crystal, symmetry, method, volume per atom [A^3/atom]
Rh2In3Sb, I-4m2, r2SCAN meta-GGA, 21.1